Calculated properties

Compound	System	Functional	Remark	Result
(111) face of silicon with one OH grafted onto each outermost silicon atom	band of the Si-O stretch of OH bonded to Si (mixed with the motion of the slab's own bonds; the lower in wavenumber of 2 such; 7 modes per cell) at the reacting site before the step O-H* + HfCl4 → O-HfCl3* + HCl, supercell cross-section 1.2 nm²	GGA-PBEsol	not checked against measurements; an idealized termination; rough, from few k-points	in-plane IR intensity per cell (x + y) 0.6 km/mol
α-cristobalite SiO2(101) slab bearing 4.9 single silanols (≡Si-OH) per square nanometer of surface	band of the twist of CH2 bonded to C and Zn (mixed with the rock of CH3 bonded to C; one mode per cell) at the reacting site after the step Hf-O-H* + ZnEt2 → Hf-O-ZnEt* + C2H6 (earlier: HfCl4 binds at O-H and loses Cl as HCl, then H2O replaces the grafted group's Cl with OH, releasing HCl (three times)), supercell cross-section 1.6 nm²	r2SCAN+rVV10	not checked against measurements; the product may have lower forms	IIR per cell (E ⊥ surface) 1.8 km/mol